With r2SCAN+D3(BJ), we obtain for a neutral C interstitial in Yb5Sn3 (space group I4/mcm) (32-atom cell, Sn-rich) (remark: doubtful: it includes the strain energy of another functional's geometry) an E_f of 0.63 eV.
With HSE06, we obtain for monoclinic Ga4SiO8 (space group C2/m) a computed energy gap of 4.59 eV.
Calculations on trigonal YAlSi2 (space group P-3m1) with PBEsol yield a heat of formation of -0.50 eV per atom.
With r2SCAN+D3(BJ), we obtain for a neutral Ag-on-Zn antisite in Pd3AgZn (space group C2/m) (30-atom cell) a density of electronic states g(E) within roughly 0.4 eV on either side of the Fermi level of 0.436 states/eV per atom.
Calculations on the Ba_Rb defect in cubic Rb2PdH6 (space group Fm-3m) (site fraction 1/8) with MS-PBEl (remark: doubtful) yield a net spin magnetisation per cell of 0.105 μ_B and a largest local spin magnetic moment μ_spin of 0.005 μ_B.
Calculations on Mo3Co2NiSi3 (space group P3m1) with r²SCAN yield a heat of formation of 0.06 eV per atom.
With r²SCAN, we obtain for orthorhombic Ba3SrBi2S (space group Immm) (remark: doubtful: the cell and its end members may not have kept one structure) an excess enthalpy over a mechanical mixture of I4/mmm Sr4Bi2S and I4/mmm Ba4Bi2S of -30.04 meV per atom.
With PET-MAD-S 1.6 (machine-learned potential), we obtain for monoclinic KSn2S4 (space group Cm) a heat of formation of -0.79 eV per atom.
With r2SCAN+D3(BJ), we obtain for the neutral Sn_Se defect in trigonal HfSnSe2Te2 (space group P-3m1) (24-atom supercell, referenced to the pure elements) an E_f of 1.92 eV.
Calculations on rhombohedral CdZn3S4(11-20) (space group R3m) (thickness t = 7.7 Å) with r²SCAN yield an IP of 6.36 eV.
With PBEsol, we obtain for tetragonal SrCaO2(110) (space group P4/mmm) (thickness t = 22.3 Å) (remark: doubtful: two programs disagree under PBEsol) an EA of 0.98 eV.
Calculations on monoclinic K2AgAuS2(100) (space group C2/m) (thickness t = 12.1 Å) with optB86b-vdW yield an IP of 4.04 eV.
Calculations on the Sc_Ba defect in CaC2-type BaO2 (8.33% Sc substitution) with HSE06 yield a cell length a of 3.807 Å, a cell length c of 6.795 Å, a doped-site bond distance d_avg, averaged over the 10 nearest neighbours of 2.521 Å and a relative change in volume per atom of -0.870 %.
Calculations on Cr2Co5Ir (space group I4/mmm) with MACE-MPA-0 (machine-learned potential) (remark: doubtful: the cell and its end members may not have kept one structure) yield an excess enthalpy over a mechanical mixture of Pm-3m CrIr3 and Pm-3m CrCo3 of 8.652 meV per atom.
Calculations on the (110) surface of ZrGe (space group Pnma) (6.8 Å film) with r²SCAN yield a computed energy gap of 0.00 eV. When bulk ZrGe (Pnma) is measured, the band gap is 0 eV (metallic, no gap).
Calculations on Zr8AlIn3 (space group Imm2) with N12 yield a computed energy gap of 0.00 eV.